Calculated properties

monoclinic InAu2Te3 (space group Cc, #9); r2SCAN, for the best-conducting or the mean polarisation (remark: above a zero of ε1 at 1.31 eV that is too damped to count); lowest plasmon energy for the most conductive or the average polarisation: 12.81 eV
monoclinic PdTe5 (space group P2/m, #10); r2SCAN, for the best-conducting or the mean polarisation (remark: above a zero of ε1 at 6.12 eV that is too damped to count); lowest plasmon energy for the most conductive or the average polarisation: 17.15 eV
cubic Cu7Ge (space group Fm-3m, #225); r2SCAN, for the best-conducting or the mean polarisation; lowest plasmon energy for the most conductive or the average polarisation: 12.12 eV
Fe13Pb2 (space group P-1); r2SCAN, for the best-conducting or the mean polarisation (remark: above a zero of ε1 at 6.04 eV that is too damped to count); lowest plasmon energy for the most conductive or the average polarisation: 14.79 eV
tetragonal Ir2NiU (space group P4/mmm, #123), wavelength: 633, thickness: 10; r2SCAN, for the best-conducting or the mean polarisation (remark: above a zero of ε1 at 0.66 eV that is too damped to count); lowest plasmon energy for the most conductive or the average polarisation: 15.33 eV
trigonal Ga2Co3Ta (space group P-3m1, #164); r2SCAN, for the best-conducting or the mean polarisation (remark: above a zero of ε1 at 0.38 eV that is too damped to count); lowest plasmon energy for the most conductive or the average polarisation: 16.83 eV
rhombohedral HgY4Te3 (space group R-3m, #166); r2SCAN+rVV10, for the best-conducting or the mean polarisation (remark: above a zero of ε1 at 2.25 eV that is too damped to count); lowest plasmon energy for the most conductive or the average polarisation: 15.46 eV
monoclinic Bi4Sb3Te (space group Pm, #6); r2SCAN+rVV10, for the best-conducting or the mean polarisation; lowest plasmon energy for the most conductive or the average polarisation: 14.88 eV
rhombohedral Rh3Se8 (space group R-3, #148); r2SCAN, for the best-conducting or the mean polarisation (remark: above a zero of ε1 at 0.67 eV that is too damped to count); lowest plasmon energy for the most conductive or the average polarisation: 21.64 eV
monoclinic RuCa2Ge2 (space group C2/m, #12); r2SCAN+rVV10, for the best-conducting or the mean polarisation (remark: above a zero of ε1 at 1.14 eV that is too damped to count); lowest plasmon energy for the most conductive or the average polarisation: 15.12 eV
Zr5Zn4 (space group P63/mcm); r2SCAN, for the best-conducting or the mean polarisation (remark: above a zero of ε1 at 0.30 eV that is too damped to count); lowest plasmon energy for the most conductive or the average polarisation: 15.62 eV
hexagonal Co6Si2B (space group P-62m, #189); r2SCAN, for the best-conducting or the mean polarisation (remark: above a zero of ε1 at 1.42 eV that is too damped to count); lowest plasmon energy for the most conductive or the average polarisation: 17.88 eV
Hf3Zr9O4 (space group R32); r2SCAN, for the best-conducting or the mean polarisation (remark: above a zero of ε1 at 0.29 eV that is too damped to count); lowest plasmon energy for the most conductive or the average polarisation: 14.94 eV
MgPd2Sn2 (space group Pmmn); r2SCAN, for the best-conducting or the mean polarisation; lowest plasmon energy for the most conductive or the average polarisation: 13.52 eV
rhombohedral Sb3Te2 (space group R-3m, #166); r2SCAN+rVV10, for the best-conducting or the mean polarisation (remark: above a zero of ε1 at 0.96 eV that is too damped to count); lowest plasmon energy for the most conductive or the average polarisation: 16.54 eV
monoclinic Au5Ca4Ge3 (space group Cm, #8); r2SCAN, for the best-conducting or the mean polarisation (remark: above a zero of ε1 at 0.73 eV that is too damped to count); lowest plasmon energy for the most conductive or the average polarisation: 12.40 eV